DFT results

HSE06+SOC gives CdGa$_{4}$Sb$_{4}$S in R3m, rhombohedral a undoped Seebeck coefficient with scattering by density of states (300 K) of -834 μV/K, a undoped Seebeck coefficient with scattering by density of states (600 K) of -432 μV/K and a undoped Seebeck coefficient with scattering by density of states (900 K) of -292 μV/K.
HSE06+SOC gives electrons in the conduction band of BeSnSb$_{2}$ in I$\bar{4}$2d, tetragonal a highest power factor over relaxation time (300 K) of 6.7 ×10¹⁰ W/(m K² s), a highest power factor over relaxation time (600 K) of 26 ×10¹⁰ W/(m K² s) and a highest power factor over relaxation time (900 K) of 55 ×10¹⁰ W/(m K² s).
r2SCAN+SOC gives electrons in the conduction band of Bi$_{2}$WO$_{6}$ in P4$_{2}$/mnm, tetragonal a highest power factor over relaxation time (300 K) of 6.6 ×10¹⁰ W/(m K² s), a highest power factor over relaxation time (600 K) of 17 ×10¹⁰ W/(m K² s) and a highest power factor over relaxation time (900 K) of 30 ×10¹⁰ W/(m K² s).
r²SCAN predicts that NiCr3S6 in R-3 (at 300 K) has a frequency below which heat is carried in 100 nm grains (50%) of 77 cm-1 and a frequency below which heat is carried in 100 nm grains (90%) of 155 cm-1.
HSE06+SOC gives holes in Ag$_{2}$CdSiS$_{4}$ in I$\bar{4}$2m, tetragonal a Seebeck coefficient at 600 K (doping 1e+18 per cm³) of 669 μV/K, a Seebeck coefficient at 600 K (doping 1e+19 per cm³) of 471 μV/K, a Seebeck coefficient at 600 K (doping 1e+20 per cm³) of 275 μV/K and a Seebeck coefficient at 600 K (doping 1e+21 per cm³) of 115 μV/K.
r2SCAN+SOC gives electrons in In2TeSe4 in I4/m a Seebeck coefficient at 600 K (doping 1e+18 per cm³) of -526 μV/K, a Seebeck coefficient at 600 K (doping 1e+19 per cm³) of -330 μV/K, a Seebeck coefficient at 600 K (doping 1e+20 per cm³) of -154 μV/K and a Seebeck coefficient at 600 K (doping 1e+21 per cm³) of -77 μV/K.
r²SCAN gives ordered Cd$_{0.5}$Zn$_{0.5}$Se$_{0.5}$S$_{0.5}$ in R3m, rhombohedral a formation energy of -0.8 eV/atom.
r2SCAN+U gives Ba$_{2}$FeSbO$_{6}$ in Fm$\bar{3}$m, cubic (remark: without LO-TO splitting) a highest zone-center phonon frequency of 708 cm-1.
r²SCAN predicts that Mg$_{2}$TiRh$_{5}$B$_{2}$ in P4/mbm, tetragonal has a plasma energy of 3.6 eV, a root mean square Fermi speed of 0.55 ×10⁶ m/s, a coupling weighted logarithmic mean phonon energy of 22 meV, a coupling weighted root mean square phonon energy of 31 meV, a lambda times mean square phonon energy of 150 meV² and a phonon energy below which half of lambda lies of 20 meV.
r2SCAN+rVV10 gives cubic antiperovskite Ba$_{3}$SnO a highest mode slope of 9.1 cm-1/GPa, a highest mode Gruneisen parameter of 2.19, a least Gruneisen parameter of modes from 50 cm-1 of 1.1 and a bulk modulus of 42 GPa.
r2SCAN+rVV10 and r2SCAN gives ordered Mg$_{0.5}$Zn$_{0.5}$Se in I$\bar{4}$2d, tetragonal a strongest Raman line of 99 cm-1, a strongest Raman line percent of area of 43, a strongest Raman line efficiency of 34 ×10⁻⁹ per cm per sr, a total Raman efficiency of 79 ×10⁻⁹ per cm per sr and a mean electronic permittivity of 5.17.
r2SCAN+U gives CuFeO(PO4) in Pnma a percent change of axes for 1 percent of volume (a) of 0.64, a percent change of axes for 1 percent of volume (b) of 0.17 and a percent change of axes for 1 percent of volume (c) of 0.19.